Computed values

crystal; system; method; remark; result
extra hydrogen atom in an interstitial position near the boundary between HfO2/SiO2 and the (001) face of Si0.75Ge0.25 strained to match silicon; 0.1 Å into the Si0.75Ge0.25 from interface 1, the upper (001) face of Si0.75Ge0.25 against SiO2, bonded to 1 Ge + 1 Si at charge +1, bonded to 1 Si at charge -1; hybrid DFT (HSE06); "one site in one model; this method missed its lab check; includes rebonding"; "trap energy ET − Ev in Si0.75Ge0.25 band-edge reference, vertical transition 0 → -1 1.19 eV; E_relax after vertical transition (0 → -1) 0.49 eV; configuration coordinate displacement ΔQ for the 0/-1 transition 7.4 amu^½ Å"
a Si vacancy near the interface of SiO2 on Si0.75Ge0.25(110) strained to Si; 8.5 Å into the Si0.75Ge0.25 from interface 2, at a site bonded to 1 Ge + 3 Si; hybrid DFT (HSE06); "one site in one model; one charge is only metastable; a nearby site is lower; a lower state of another sort isn't counted; this method missed its lab check"; "trap energy ET − Ev in Si0.75Ge0.25 band-edge reference, vertical transition +1 → 0 0.04 eV; E_relax after vertical transition (+1 → 0) 0.31 eV; configuration coordinate displacement ΔQ for the +1/0 transition 7.7 amu^½ Å"
Ge vacancy near the interface of pseudomorphic Si on Si0.75Ge0.25(001); interface 1, 2.1 Å into Si0.75Ge0.25, 4×Si coordination; hybrid DFT (HSE06); "one site in one model; a nearby site is lower; a lower state of another sort isn't counted; this method missed its lab check"; "trap energy ET − Ev in Si0.75Ge0.25 band-edge reference, vertical transition +1 → 0 0.13 eV; E_relax after vertical transition (+1 → 0) 0.10 eV; configuration coordinate displacement ΔQ for the +1/0 transition 5.4 amu^½ Å"